{"formula": "δ-Pd2Al3", "sg": "P-3m1", "xc": "HISS", "remark": "without LO-TO splitting", "highest optical phonon frequency at Γ [1/cm]": 337}